Simulation summary

Formula & Symmetry & System & Functional & Remark & Result \\
\hline
hexagonal Ga2Ce(0001) slab & P6/mmm & Ce termination above 2 Ga & r²SCAN & - & vacuum work function 2.89 eV \\
cubic InYF6 & Fm-3m & magnesium incorporated on the indium sublattice (Mg(In)) & r²SCAN with HSE06 band edges & further charges may be stable & (0/-) CTL above the VBM 3.17 eV; (0/-) CTL below the CBM 5.12 eV \\